Formula & System & Theory & Remark & ¹⁷O quadrupolar coupling constant C_Q [MHz] \\
\hline
amorphous InGaZnO4 (cooled at 3 K/ps) & O atom (bonded to 2 In and 1 Ga at 1.81 to 2.15 Å), defect-free, quenched sample 2 & r2SCAN with semicore states & such values missed their lab check; a learned potential made the glass & 5.82 \\